Calculated properties

Crystal & Symmetry & System & Method & Remark & Result & measured \\
\hline
WSeTe & P6$_3$mc, No. 186 & ultrathin sheet, 3 layers & r2SCAN+rVV10 & - & calculated min. direct gap 0.359 eV & - \\
HfTaC$_2$ & P4/mmm, No. 123 & P$_\text{C}$ (next to 2 Hf and 4 Ta), 1 in 16 & r2SCAN & - & cell parameter a 3.249 Å; c lattice constant 4.568 Å; avg. dopant–NN distance (6 neighbors) 2.446 Å; ΔV$_{atom}$/V$_{atom}$ 2.941 % & - \\
Y$_2$LuScO$_6$ & R3, No. 146 & - & MACE-MPA-0 (machine-learned potential) & - & atomic volume 14 Å3/atom & - \\
SnPtSe4 & P2/m & sheet, 1 layer & PBEsol & - & IP 5.5 eV & - \\
PbSrSn2O6 & P4/mmm & - & mBJ & doubtful & hole effective mass m$_h$* harmonically averaged over directions 1.547 mₑ & - \\
WSiGe & Pmmn & (010) surface, 16.0 Å film & r2SCAN & - & near-Fermi-level density of states (DOS, window half-width ≈ 0.2 eV) 0.399 states/eV per atom & - \\
α-SnSe & - & ultrathin sheet, 2 layers & HSE06 & - & calculated min. direct gap 1.521 eV & bulk SnSe (orthorhombic, Pnma): smallest direct gap = 1.2 eV (300 K) \\
Y$_2$TeO$_6$ & R$\bar{3}$, No. 148 & (10$\bar{1}$1) surface plane, 9.8 Å film & HSE06@PBE & - & calculated electronic band gap 4.7 eV & - \\
ordered Cd$_{0.4}$Zn$_{0.6}$S & Cm, No. 8 & Va$_\text{Zn}^{0}$ (site 1 of 3), 30-atom cell & PBE & doubtful: the moment doesn't fit the electron count, so bands are partly filled on this k-mesh & net spin magnetisation per cell 1.556 μB; maximum atom-resolved spin moment 0.225 μB & - \\
HgZnTeSe & P3m1 & - & PBE & - & K$_0$ 40 GPa & - \\
CdMgTe2 & P3m1 & Sb substituting for Te (next to 1 Cd and 3 Mg), 1 in 18 & PBE & doubtful: the moment doesn't fit the electron count, so bands are partly filled on this k-mesh & calculated largest energy gap near the Fermi level 1.081 eV; calculated ε(lowest unoccupied) − ε(highest occupied) 0.000 eV & - \\
Li$_2$TaNbO$_6$ & Amm2, No. 38 & (0 1 0) surface plane, 10.0 Å film & MACE-MPA-0 (machine-learned potential) & - & surface formation energy 0.3 J/m^2 & - \\